Computed values

* BaRhO6Br (P312, No. 149): TASK CBM effective mass 2.09 m_e